GaCl3 (gallium trichloride), freestanding sheet by HSEsol -> electron affinity 3.5 eV